With scalar-relativistic PBE0, we obtain for a single gas-phase pair of neutral Sc and Sn atoms (collision treated classically, repulsive wall only, lowest state found, as a function of relative translational energy) (remark: not checked against measurements) a σm at 100 eV of 4.65 Å², a σm at 300 eV of 2.75 Å², a σm at 1000 eV of 1.43 Å² and a σm at 3000 eV of 0.721 Å².
With r²SCAN with HSE06 band edges, we obtain for interstitial H in ZrSiO4 in I41/amd (remark: a lower state may be missing) a maximum stable charge state, q_max of 1 e and a lowest stable charge state of -1 e.
Calculations on gaseous Sb(NH2) (name: amidoantimony) with ωB97M-V//ωB97X-D3(BJ) (remark: a ground state's spin is unsure) yield a change in cation energy upon geometry optimization from the neutral structure of -0.27 eV and an anion relaxation energy (E_relaxed − E_neutral geometry) of -0.05 eV.
With DFT (r2SCAN), we obtain for MoPt in Pmma (remark: not checked against measurements) a product of bulk resistivity and electron mean free path for current along a, with constant mean free path of 8.64 ×10⁻¹⁶ Ω m², a ρ₀λ product along b (constant mean free path approximation) of 7.44 ×10⁻¹⁶ Ω m², a ρ₀λ product along c (constant mean free path approximation) of 18.8 ×10⁻¹⁶ Ω m² and a ρλ averaged over directions at constant λ of 9.89 ×10⁻¹⁶ Ω m².
Calculations on the reaction [Mn(NH3)2(H2O)4]²⁺ + NH3 ⇌ [Mn(NH3)3(H2O)3]²⁺ + H2O in aqueous solution with PBE0-D3(BJ)/SMD//B3LYP-D4 with no outer waters (remark: the same calculation in ωB97M-V/SMD missed its lab check; the method's mean absolute error on like measurements is 8.8 log units) yield a decadic logarithm of the complexation constant at 25 °C of 2.8.
With HSE06 on r²SCAN geometries, we obtain for an H atom (of a hydroxyl; nearest O at 0.967 and 2.21 Å; its O has Zn at 2.12 Å (which has 3 O), In at 2.18 Å (5 O), In at 2.32 Å (5 O)) at interstitial H (charge -1; as a hydroxyl; nearest metals In at 2.5 Å, Zn at 2.6 Å, In at 2.8 Å, Zn at 2.8 Å and Zn at 2.8 Å) in amorphous InGaZnO4 of low density (4.75 g/cm³) (remark: such values missed their lab check, which had only other elements; a learned potential made the glass; metals trap two of the electrons, and in HSE06 such forms are almost never as stable as charge +1; includes a lasting rearrangement of the glass) a ²H quadrupole coupling constant C_Q of 0.301 MHz and a quadrupolar asymmetry of 0.01.
With r²SCAN ΔSCF, we obtain for Al on Si's site next to S on O's site in alpha-quartz SiO2 in P3221 (charge +1, atom: O with 1 Si at 1.73 Å, 1 S at 1.79 Å and 1 Al at 1.87 Å, 1.2 Å from the defect) (remark: such values missed their lab check) an O 1s core-level shift relative to the perfect crystal of 2.31 eV, an O 1s initial-state CLS vs. defect-free bulk of 3.23 eV and a core-hole screening component of the oxygen 1s XPS chemical shift vs. the defect-free crystal of -0.92 eV.
Calculations on I atom transfer from adsorbed AlI2 to the Al-terminated Al3Ti(110) surface, leaving AlI* with harmonic transition-state theory on RPBE//rev-vdW-DF2 yield a log10(k1/s⁻¹), forward step, T = 200 °C of 10.0, a log10(k1/s⁻¹), forward step, T = 300 °C of 10.4, a log10(k1/s⁻¹), forward step, T = 400 °C of 10.7 and a log10 of the reverse reaction rate per site in s⁻¹ at unit coverages and 300 °C of 11.9.
Calculations on the (V_N–Si_N) defect complex in beta-Si3N4 (at N sites with 3 Si neighbors (average 1.73 Å) and 3 Si neighbors (average 1.74 Å), spin moment 0 μB in the +2 charge state and 1 μB in the +1 charge state, with the +2 charge state in a metastable structure) with HISS + one-dimensional multiphonon theory with HSE06 coupling (remark: depends on where the coupling is taken; such values missed their lab check badly, and real capture can be far faster) yield a direct MPE hole capture cross section at 300 K (initial charge +1) of 2.4e-20 cm².
With r²SCAN+rVV10, we obtain for a C atom (bonded to H, O and C, and to 2 Ru of the surface) of intact adsorbed MeCHO on clean Ru(0001) (at a coverage of 0.99/nm²) (remark: at best metastable, as a reacted form is lower) a carbon–hydrogen bond length of 1.21 Å, a carbon–oxygen bond length of 1.35 Å, a d(C–C) of 1.51 Å, a shortest C–Ru_surf bond distance of 2.18 Å, a longest C–Ru bond length to the surface of 2.23 Å and a vertical position with respect to the top non-H surface atom prior to adsorption of 1.8 Å.
Calculations on the transition state of the gas-phase reaction Ru(EtCp)(dmpd) + C6H5OH → Ru(OC6H5)(EtCp) + Hdmpd (singlet path; second reactant: a molecular model of a phenolic hydroxyl; surface modeled: an oxidised carbon mask, or a resist; Hdmpd: 2,4-dimethyl-1,3-pentadiene, dmpd: 2,4-dimethylpentadienyl) with ωB97X-D3(BJ) yield an absolute value of the imaginary frequency of 1351 cm⁻¹ and a Hirshfeld group charge Q of the atoms originating from the first reactant of 0.10 e.
With PBE0-D3(BJ)/SMD//B3LYP-D4, we obtain for HF-mediated Si–O bond scission in the SiO2 model cluster Si(OH)3-OSiH3 in water (6 additional explicit H₂O, etchant at 1 mol L⁻¹, associative reaction path) (remark: this method missed its lab check) an overall free-energy barrier ΔG‡ (25 °C, largest climb from the reactants or any earlier minimum) of 59.6 kJ mol⁻¹ and a per-bond log10 TST rate (rate in s⁻¹) for 1 M etchant at T = 25 °C of 2.3.
With B2GP-PLYP-D3(BJ)//ωB97X-D3(BJ), we obtain for the gas-phase dissociative ionization e⁻ + SiH3(NEt2) → SiH3⁺ + NEt2 + 2 e⁻ (remark: not checked against measurements) a thermochemical threshold at 0 K of 11.76 eV.
With rev-vdW-DF2, we obtain for the band of the antisymmetric N-H stretch of weakly hydrogen-bonded NH2 bonded to Al (6 modes per cell) at the reacting site before the step N-H* + HfCl4 → N-HfCl3* + HCl on NH2/H-terminated AlN(10-10) (one NH2 on each surface Al, one H on each surface N) (cell area 0.9 nm²) an average interatomic distance in the bonds that stretch of 1.023 Å.
Calculations on SiH(CH3)3* → SiH(CH3)2* + CH3* on Ni(111) with rev-vdW-DF2 (remark: not checked against measurements) yield an energy of reaction with all species adsorbed separately of -1.08 eV.
With optB88-vdW//rev-vdW-DF2, we obtain for the reaction cyclo[CH2CH2CH2CH2CH2CH]* → cyclo[CH2CH2CH2CH2CHCH]* + H* on Ru/Si-terminated CsCl-type RuSi(110) (remark: not checked against measurements) an energy of reaction with all species adsorbed separately of 0.22 eV.
Calculations on Si (Fd-3m) with As on 1.85% of the Si sites (9.2×10²⁰ cm⁻³) (periodic array of neutral dopants, at the undoped r2SCAN lattice, no spin-orbit coupling) with LAK on r²SCAN geometries (remark: not checked against measurements; the Fermi level is uncertain) yield an εF − εc of 0.254 eV.
With DFT (r2SCAN), we obtain for a single Cl atom inserted into amorphous Ta4N5 (for 50% equilibrium filling of the most stable site under ideal Cl2 gas, averaged over the simulated samples) (remark: not checked against measurements; a most stable site has a host atom moved to another place, and a lower one may have been missed; the glass itself settled at a site, which makes this unsure; a learned potential made the glass) a log10 of the gas pressure in bar at 25 °C of -13.7, a log10 of the gas pressure in bar at 100 °C of -9.0 and a log10 of the gas pressure in bar at 400 °C of -0.8.
Calculations on Sb substituting for Cu at the unstable stacking fault for 1/6[11-2] slip on (111) in Cu in #225 with RPBE on r²SCAN geometries (remark: not checked against measurements) yield a segregation energy at the site closest to the fault plane (negative = bound) of -0.143 eV.
Calculations on a single gas-phase pair of neutral Si and Zr atoms (collision: head-on, energy: CM frame, electronic state: lowest found) with scalar-relativistic ωB97M-V (remark: not checked against measurements) yield a closest-approach distance at 1000 eV of 0.517 Å and a closest-approach distance at 3000 eV of 0.343 Å.
Calculations on the reaction Ga* + 3 F* + 3 HI(g) → Ga vacancy + GaI3(g) + 3 HF(g) at a top Ga atom (originally bonded to 5 F) on GaF3(01-12) at its fivefold site (2.01 nm² surface cell) with r²SCAN+rVV10 (remark: this method missed its lab check on which materials etch) yield a total reaction energy per atom removed of 3.03 eV.
With PBEsol with a finer k-mesh on r²SCAN+rVV10 geometries, we obtain for tetragonal (P4mm) PbTiO3(001) sandwiched between short-circuited Pt(001) electrodes (9 cation planes thick, ending in PbO, fcc Pt strained to fit the film, abrupt single-domain model) (remark: the same calculation in HSE06 missed its lab check; the film is so thin that its interfaces distort its middle) a Φn (P pointing away from the interface) of 1.08 eV, a conduction-band offset from the electrode Fermi level (P toward the interface) of 0.82 eV, a p-type SBH (polarization away from the interface) of 0.59 eV and a p-type SBH (polarization into the interface) of 0.85 eV.
Calculations on an isolated pair of neutral Cu and Lu atoms (lowest electronic state found, the interaction energy over the bare nuclei's repulsion) with scalar-relativistic r²SCAN (remark: not checked against measurements) yield a screening function at r = 0.35 Å of 0.0869, a screening function at r = 0.4 Å of 0.0667, a screening function at r = 0.45 Å of 0.0521, a screening function at r = 0.5 Å of 0.0413, a screening function at r = 0.6 Å of 0.0265 and a screening function at r = 0.7 Å of 0.0168.
With ωB97M-V//ωB97X-D3(BJ), we obtain for gaseous Cu(dmap)⁺ (cation of: (1-dimethylamino-2-propoxo)copper) a ground state multiplicity M of 2.